Calculations on the close-packed A-type step (square microfacet) on the N-terminated (111) surface of TiN [Fm-3m] (unreconstructed, one layer high, from the vicinal (112) surface with terraces 6.9 Å wide, second lowest-energy edge termination in PBEsol at midway chemical potentials, whose least coordinated atom is Ti with 3 neighbours, with 1.3 fewer N atoms per period than the crystal and its terraces would have) with r2SCAN+rVV10 on rescaled PBEsol geometries (remark: this method missed its lab check; a single point with large forces left, so relaxing it would change the energy; run without spin, though a magnetic state lies lower; the unreconstructed terrace may be unstable against steps) yield a step energy per repeat unit at the midpoint of the pure-element chemical potential limits of -32 meV, a step formation energy β per unit length (chemical potentials halfway between the elemental limits) of -10.6 meV/Å, a titanium-rich step-edge formation energy per repeat (μ_Ti at its pure-element value) of -2759 meV and a nitrogen-rich step-edge formation energy per repeat (μ_N at its pure-element value) of 2696 meV.

Calculations on the step along [001] on the (110) surface of NiAl [Pm-3m] (unreconstructed, one layer high, from the vicinal (430) surface with terraces 14.2 Å wide, lowest-energy edge termination in PBEsol at midway chemical potentials, whose least coordinated atom is Al with 8 neighbours, with 0.5 more Al atoms per period than the crystal and its terraces would have) with LDA on rescaled PBEsol geometries (remark: the same calculation in r2SCAN+rVV10 missed its lab check) yield a step energy per repeat unit at the midpoint of the pure-element chemical potential limits of 265 meV, a step formation energy β per unit length (chemical potentials halfway between the elemental limits) of 93.5 meV/Å, a nickel-rich step-edge formation energy per repeat (μ_Ni at its pure-element value) of 620 meV and an aluminum-rich step-edge formation energy per repeat (μ_Al at its pure-element value) of -90 meV.

With r2SCAN+rVV10 on rescaled PBEsol geometries, we obtain for the open step along [11-2] on the (111) surface of CoSi2 (fluorite structure, unreconstructed, terrace ending in a whole Si-Co-Si layer, one layer high, from the vicinal (153) surface with terraces 5.6 Å wide, third lowest-energy edge termination in PBEsol at midway chemical potentials, whose least coordinated atom is Co with 4 neighbours, with 1 fewer Si atom per period than the crystal and its terraces would have) (remark: this method missed its lab check) a step energy per repeat unit at the midpoint of the pure-element chemical potential limits of 2308 meV, a step formation energy β per unit length (chemical potentials halfway between the elemental limits) of 355.0 meV/Å, a cobalt-rich step-edge formation energy per repeat (μ_Co at its pure-element value) of 1983 meV and a silicon-rich step-edge formation energy per repeat (μ_Si at its pure-element value) of 2632 meV.

Calculations on the step edge parallel to [-12-10] (vicinal tilt toward (0001)) between (10-11) terraces of Ru [P6_3/mmc] (unreconstructed, terrace ending in a close pair of planes, one layer high, from the vicinal (10-12) surface with terraces 6.0 Å wide, lowest-energy edge termination in PBEsol, whose least coordinated atom is Ru with 7 neighbours) with RPBE on rescaled PBEsol geometries (remark: the same calculation in r2SCAN+rVV10 missed its lab check; depends on the convention for the terraces' area, here their perpendicular projection) yield a step energy per repeat unit along the edge of 323 meV and a step energy per unit length of 118.6 meV/Å.